DFT results

Task: estimate the PET-MAD-S 1.6 (machine-learned potential) result for Hg₂Al₃InSe₈ (C2, no. 5).
Answer: volume 27 Å³/atom

Q: What does HSE06@PBE give for WMo₃S₃Se₅ (P3m1, no. 156) (+3% (0001) biaxial strain)?
A: The theoretical band gap is 0.8 eV.

Task: estimate the PET-MAD-S 1.6 (machine-learned potential) result for Sr2ZrCAs4 (C2/m).
Answer: volume 22 Å³/atom

Task: estimate the BLYP result for wurtzite mercury sulfide (under uniaxial strain of -3.6% in the [112̄0] direction, other dimensions fixed).
Answer: energy relative to the unstrained cell 7.877 meV/atom and uniaxial stress, positive in tension -2.460 GPa

Task: estimate the GGA-PBEsol result for Al3As2Sb (P3m1) (+1.5% uniaxial strain along [0001], other dimensions held) (remark: without LO-TO splitting).
Answer: top optical phonon 359 cm-1

Task: estimate the GW (G0W0@PBE) result for cubic zirconia.
Answer: theoretical band gap 4.7 eV
Measurements on it find a band gap of 5.8 eV (cubic fluorite, indirect).

Q: What does MACE-MPA-0 (machine-learned potential) give for Hg₂SSe (P3m1, no. 156)?
A: The shear modulus (Hill average) is 12.89 GPa, the Young's modulus (Hill average) is 35.12 GPa, the elastic constant C11 is 59.29 GPa, the elastic constant C12 is 35.80 GPa, the elastic constant C13 is 29.55 GPa and the elastic constant C33 is 75.42 GPa.

Q: What does r²SCAN give for chromium(II) oxide (P4₂/mmc, no. 131) (-0.8% (001) biaxial strain)?
A: The mean electron mass is 0.92 m_e.

Q: What does GGA-PBE give for AlIn2Ga3As6 (Cm) (+3.6% shear strain between [001] and [010])?
A: The shear stress is 1.291 GPa.

Q: What does PET-OMat-S (machine-learned potential) give for GaAlPSb (Pm, no. 6)?
A: The bulk modulus is 59 GPa.

Task: estimate the PET-OMAD-S (machine-learned potential) result for KSn2PCl6 (P4/mmm).
Answer: shear modulus (Hill average) 7.06 GPa, Young's modulus (Hill average) 19.39 GPa, elastic constant C11 62.31 GPa, elastic constant C12 1.93 GPa, elastic constant C13 10.95 GPa and elastic constant C33 56.19 GPa

Q: What does GGA-PBE give for In2CO (P3m1)?
A: The density of states within about 0.2 eV of the Fermi level is 0.202 states/eV per atom and the mean Fermi velocity is 3.949 10⁵ m/s.

Q: What does GFN1-xTB (tight binding) give for InB₅N₃As₃ (Cm, no. 8)?
A: The density of states within about 0.4 eV of the Fermi level is 0.215 states/eV per atom, the shear modulus (Hill average) is 55.55 GPa and the Young's modulus (Hill average) is 145.3 GPa.

Task: estimate the PET-OMat-S (machine-learned potential) result for Li₂TaPO₆ (P4/m, no. 83) (remark: without LO-TO splitting).
Answer: top optical phonon 925 cm-1

Q: What does rSCAN give for TaCrAlC (P3̄m1, no. 164)?
A: The density of states within about 0.2 eV of the Fermi level is 0.408 states/eV per atom.

Q: What does LDA give for In₅AlP₄As₂ (Cm, no. 8)?
A: The volume is 25 Å³/atom.